Calculated properties

Calculations on the (11-20) surface of GaAlSb2 in R3m with r2SCAN+rVV10 yield a surface energy of 0.73 J/m2.
Calculations on triclinic Cs4 Cu2 Ga2 Li4 S3 Se5(1 1 0) in #1 with r²SCAN yield a surface energy of 0.35 J/m2.
Calculations on a (3 3 1) slab of cubic titanium ruthenium antimonide (Ti16Ru15Sb) in #225 with r²SCAN yield a surface energy of 2.61 J/m2.
Calculations on the (102) surface of Bi3AsTe3 in P21/m with r2SCAN+rVV10 yield a surface energy of 0.30 J/m2.
With r²SCAN, we obtain for monoclinic O20 Si1 Sr19(1 0 1) in #4 a surface energy of 0.82 J/m2.
With r²SCAN, we obtain for the (011) surface of La8AuGaAl6O24 in P-1 a surface energy of 1.12 J/m2.
With r²SCAN, we obtain for a (2 1 1) slab of cubic Ca4Pt7Ga6 intermetallic in #229 a surface energy of 1.18 J/m2.
With r2SCAN+rVV10, we obtain for a (1 1 0) slab of tetragonal copper beryllium gallium telluride (CuBe2GaTe4) in #82 a surface energy of 0.62 J/m2.